glassy phosphosilicate network of composition Si32P4O74 with 0.125 P atoms per Si, reaction P-O + H2 → P-H + H-O of one molecule with one P-O bond, at one 1.57 Å bond picked as typical, with the attacked P bonded to 4 O, and the leaving O to 1 P and 1 Si at an angle of 153° to the bond, with the molecule beside it, before it reacts by r2SCAN+rVV10 (remark: the glass is a bond-switching model) -> Bader effective charge of the P being attacked 3.78 e, Bader effective charge of the departing O atom -1.61 e, Bader effective charge of the attacking H atom from the molecule 0.03 e, AIM charge on the hydrogen atom being transferred -0.02 e